First-principles data

| formula | space group | method | mean atomic volume [Å³/atom] |
|---|---|---|---|
| Zn2SrRb3F9 | #164 | r2SCAN | 15.9 |